r2SCAN predicts that the recoil ejection of F from the surface of tungsten (110) (clean starting surface, added fluorine coverage 1.2 nm⁻²) (kick along the outward normal to the F atom, which has 2 F-W bonds to the surface and is outermost, 0.85 nm² cell at 0 K) has a mean length of its F-W bonds to the surface (before the kick) of 2.13 Å, an initial Bader charge of the F recoil atom of -0.70 e and an average Bader charge on the bonded W neighbours prior to recoil of 0.22 e.